Computed values

compound & symmetry & method & result \\
\hline
Sr2Pt4SnBi3 & P-4m2 & r2SCAN+rVV10 & Fermi-level density of states g(EF) in the presence of SOC 0.56 per eV per atom \\
Ba2Sr3Mg4 & P-3m1 & r2SCAN & bulk elastic modulus 16 GPa \\